Computed values

Calculations on Sr substituting for Cs in CsNa2P [Pmmn] (1 in 8) with HSE06 yield a theoretical largest E_g near the Fermi energy of 0.682 eV and a theoretical energy gap between occupied and unoccupied states of 0.000 eV.